crystal	space group	method	formation energy [eV per atom]
intermetallic NbV$_{4}$Ir	No. 216	PET-OMat-S (machine-learned potential)	-0.13